1. amorphous HfF4, top Hf atom (originally bonded to 6 F) carrying 1 Me2amd (the surface has 1 F fewer; Me2amd = N,N'-dimethylacetamidinate), 1.39 nm² cell: r2SCAN+rVV10 (remark: one site of one small amorphous model) Hf Bader charge 2.79 e, total net charge on the ligands (Bader) -0.45 e, displacement of the Hf atom away from the surface 0.09 Å, bond length from the Hf atom to its nearest bonded surface atom 2.11 Å, number of remaining Hf–surface bonds 4
2. amorphous HfO2 with 6.7×10¹⁴ F atoms/cm², top Hf atom (originally bonded to 5 F and 1 O) carrying 1 hfac (the surface has 1 F fewer), 1.19 nm² cell: r2SCAN+rVV10 (remark: a state may be metastable; one patch of a glass that a learned potential made; the surface is metastable, as it has a lower form) Hf Bader charge 2.84 e, total net charge on the ligands (Bader) -0.74 e, displacement of the Hf atom away from the surface -0.34 Å, bond length from the Hf atom to its nearest bonded surface atom 2.00 Å, number of remaining Hf–surface bonds 7